Simulation summary

HSE06-D3(BJ) run on α-cristobalite SiO2(101) with 4.9 single silanols per nm², band of the symmetric C-H stretch of CH3 bonded to Si (3 modes per cell) at the reacting site before the step O-SiMe3* + SiCl4 → O-SiCl3* + SiMe3Cl (earlier: SiMe3(NMe2) binds at O-H and loses NMe2 as HNMe2), 1.6 nm² cell finished: mean length of the stretching bonds = 1.094 Å